Calculated properties

1. monoclinic Ba2HO9V3 (P21/m): r2SCAN+U field gradient Vzz (H) 3.26 ×10²¹ V/m², field gradient's asymmetry (H) 0.03, quadrupole coupling size (H) 0.225 MHz, highest NQR line (H) 0.170 MHz
2. orthorhombic CoCrFe14 (Cmmm): r2SCAN states at the Fermi level per eV per atom of its element (Cr 3d) 0.48, states at the Fermi level per eV per atom of its element (Fe 3d) 0.43, states at the Fermi level per eV per atom of its element (Co 3d) 0.16
3. trigonal Co2GaLi3O6 (P-3m1): r2SCAN+U mean Bader basin volume (Li) 2.9 Å³, mean Bader basin volume (Co) 7.2 Å³, mean Bader basin volume (Ga) 6.6 Å³, mean Bader basin volume (O) 11.5 Å³
4. monoclinic In6Mg5 (C2/m): r2SCAN interband ε2 (0.5 eV) 188, interband ε2 (0.75 eV) 100, interband ε2 (1 eV) 62, interband ε2 (1.25 eV) 40, interband ε2 (1.5 eV) 31, interband ε2 (2 eV) 19
5. monoclinic PSc5Se5 (C2/m): r2SCAN field gradient Vzz (P) 1.40 ×10²¹ V/m², field gradient's asymmetry (P) 0.20
6. tetragonal AlBaPdSi2 (I-4m2): r2SCAN mean Bader charge (Ba) 1.17 e, mean Bader charge (Pd) -0.77 e, mean Bader charge (Al) 1.69 e, mean Bader charge (Si) -1.04 e
7. monoclinic C12H15ClO3S (C2): HSE06 computed least direct gap 4.70 eV, computed band gap with spin-orbit coupling 4.60 eV
8. tetragonal La2SbTe (P4/mmm): r2SCAN+rVV10 elastic constant (C11) 101 GPa, elastic constant (C12) 63.9 GPa, elastic constant (C13) 14.2 GPa, elastic constant (C33) 153 GPa, elastic constant (C44) 18.4 GPa, elastic constant (C66) 68.0 GPa
9. Zr2Rh3Pt3 (Pmmm): r2SCAN electrons per atom (filled shells, Zr 4d) 2.9, band centre from the Fermi level (filled shells, Zr 4d) -3.26 eV, electrons per atom (filled shells, Rh 4d) 8.3, band centre from the Fermi level (filled shells, Rh 4d) -2.60 eV, electrons per atom (filled shells, Pt 5d) 8.9, band centre from the Fermi level (filled shells, Pt 5d) -3.76 eV
10. tetragonal AgCaY2 (P4mm): r2SCAN resistivity times mean free path along worst axis 93.5 ×10⁻¹⁶ Ω m², spin polarisation of current -8 %
11. monoclinic In2Sr8Tl (C2/m): r2SCAN site moments (Tl) -0.15 μB, site moments (In) -0.05 μB
12. tetragonal Pt6TaZn (P4/mmm): r2SCAN shear modulus 97.0 GPa, Young's modulus 258 GPa, Poisson ratio 0.33, density 19.4 g/cm³, hydrostatic bulk modulus 254 GPa, universal anisotropy index 0.33